Simulation summary

Task: estimate the LDA result for Bi1 Sb5 Se1 Te5 (space group P3m1).
Answer: energy of mixing from Bi6Te5Se and Sb6Te5Se in the P3m1 structure 10.94 meV/atom